compound & symmetry & case & functional & remark & result \\
\hline
an As vacancy with added F near the interface of Al2O3 on cation-terminated In0.5Ga0.5As(001) & - & 4.9 Å into the In0.5Ga0.5As from interface 1, the upper cation-terminated (001) face of In0.5Ga0.5As against Al2O3 & hybrid DFT (HSE06) & one site in one model; includes a wider rearrangement of the stack; not checked against measurements & binding energy (positive if bound) relative to a free F atom (charge +2 before and after) 5.56 eV; binding energy (positive if bound) relative to a free F atom (charge +1 before and after) 4.30 eV; binding energy (positive if bound) relative to a free F atom (charge 0 before and after) 4.99 eV; binding energy (positive if bound) relative to a free F atom (Fermi level at the VBM of In0.5Ga0.5As) 5.00 eV; binding energy (positive if bound) relative to a free F atom (Fermi level at mid-gap of In0.5Ga0.5As) 4.74 eV; binding energy (positive if bound) relative to a free F atom (Fermi level at the CBM of In0.5Ga0.5As) 4.67 eV \\
zinc-blende SiC & - & phosphorus incorporated on the silicon sublattice adjacent to boron incorporated on the silicon sublattice, 3C polytype, charge 0, Cs symmetry, local vibrational mode: the 2nd highest of 4, mostly of atoms other than the defect's P and B, in a phonon gap & DFT (r2SCAN) & its lab check passed, but had no case like this & harmonic wavenumber 713 cm-1 \\
wurtzite GaN with Mg on 25% of the cation sites and Sn on 25% of the cation sites & - & stress-free, one quasi-random Ga24Mg12Sn12N48 cell, uniform polarization reversal through the layered hexagonal structure & DFT (LDA) & the same calculation in r2SCAN+rVV10 missed its lab check; real films switch at far lower fields & intrinsic coercive field from the path's steepest slope (forward) 28.0 MV/cm; intrinsic coercive field from the path's steepest slope (backward) 27.0 MV/cm \\
amorphous Ga-Zn mixed oxide with a molar Ga-to-Zn ratio of 5:1 & - & O atom (bonded to 3 Ga; to 4 Ga without the defect; 1.37 Å from the defect) at an O vacancy with one H 3.9 Å away (charge +1; as H on metal; the missing O was bonded to 3 Ga; the metals nearest to the vacant site are Ga at 1.8 Å, Ga at 2.1 Å, Ga at 2.4 Å, Ga at 2.9 Å and Ga at 3.2 Å) & LAK on r2SCAN geometries & such values missed their lab check; a learned potential made the glass & quadrupole coupling C_Q of ¹⁷O 5.09 MHz \\
ordered Hf0.5Zr0.5O2 & No. 7 & carbon incorporated on the oxygen sublattice adjacent to aluminum incorporated on the hafnium sublattice, polar orthorhombic phase, Hf and Zr in alternate (001) planes, charge +3, at a 3-fold site of O, C1 symmetry, local vibrational mode: the 2nd highest of 3, an asymmetric O-C-O stretch & PBEsol at r2SCAN's lattice & its lab check passed, but had no case like this & harmonic wavenumber 1274 cm-1 \\
polar orthorhombic HfO2 & No. 29 & tungsten incorporated on the hafnium sublattice, charge -3, spin 1/2, about C1 symmetry, nucleus: Hf with 7 O at 2.03 to 2.28 Å, 3.04 Å from the atom with the most spin & r2SCAN on HSE06 geometries & the electron may be partly the host's own & net spin on the atom (in its Voronoi cell) 0.000 electrons \\
one Br atom on free-standing graphene with a divacancy rebuilt as three pentagons and three heptagons & - & - & rev-vdW-DF2 on r2SCAN+rVV10 geometries & r2SCAN+rVV10 missed the one such barrier measured; bonds of the sheet break open; partly strain, at r2SCAN+rVV10's lattice constant & energy relative to the free atom (at the transition state for passing through) 7.16 eV; energy relative to ½ Br2 (at the transition state for passing through) 8.39 eV; energy relative to an adatom on the pristine sheet (at the transition state for passing through) 8.02 eV \\
the reaction Ti(CH3)Cl3* + SiCl3* → Ti(CH3)Cl2* + SiCl4* on Si/Ti-terminated C54-TiSi2(131) (axes a < b < c) & - & - & harmonic transition-state theory on rev-vdW-DF2 & this method missed its lab check on barriers; the saddle has no imaginary mode on a rigid slab & log10 of the forward rate constant in s⁻¹ (200 °C, per site at unit coverages) -3.5; log10 of the forward rate constant in s⁻¹ (300 °C, per site at unit coverages) -0.5; log10 of the forward rate constant in s⁻¹ (400 °C, per site at unit coverages) 1.6; log10 of the backward rate constant in s⁻¹ (300 °C, per site at unit coverages) 12.8 \\
Ru/o-Hf0.5Zr0.5O2/Ru stack in short circuit ((111)-oriented Pca2_1 film, (0001)-oriented metal) & - & thickness 6 cation planes, ordered alloy, hcp Ru electrodes strained onto the film, abrupt single-domain, P with respect to cubic fluorite, top interface with its first electrode layer replaced by Nb, P directed toward the top & LDA on r2SCAN+rVV10 geometries & the same calculation in HSE06 missed its lab check; the film became distorted at an interface & electron barrier (interface that the polarization points away from) 1.45 eV; electron barrier (interface that the polarization points toward) 0.97 eV; hole barrier (interface that the polarization points away from) 2.52 eV; hole barrier (interface that the polarization points toward) 3.00 eV \\
alpha-Al2O3 & R-3c & Hf on Al's site next to interstitial O, charge 0, spin 1/2, about C1 symmetry, nucleus: Hf with 7 O at 2.00 to 2.21 Å, part of the defect, 3.8 Å from the atom with the most spin & hybrid DFT (HSE06) & this charge is never the stable one; the isotropic part lacks core polarization & isotropic ¹⁷⁷Hf hyperfine coupling a 22.8 MHz; axial ¹⁷⁷Hf hyperfine coupling b (A∥ = a + 2b) 4.00 MHz \\
Ge-O bond cleavage of Ge(OH)F2-OSiH3 (model of SiGe oxide) by H2O2 in water, O-O bond of the H2O2 preserved & - & associative pathway, 3 additional explicit waters, etchant concentration 1 mol/L & ωB97M-V/C-PCM//B3LYP-D4 & this method missed its lab check; no saddle was found, so a constrained structure stands in for it; in ωB97M-V/SMD it lies below a neighboring minimum, so is no barrier from that side & Gibbs energy of the first transition state relative to the separated reactants (Ge-O forms, 25 °C) 21.0 kJ/mol \\
InMe3 adsorbed on Pt(111), with a quarter layer of O in fcc hollows (2×2) & - & coverage 0.94 × 10¹⁴ cm⁻², molecular state & r2SCAN+rVV10 & at best metastable, as a reacted form is lower in r2SCAN+rVV10 & deformation energy of the surface 0.01 eV; deformation energy of the adsorbate 0.12 eV; interaction energy of the deformed adsorbate and surface -1.27 eV; nonlocal dispersion term of the adsorption energy -0.64 eV \\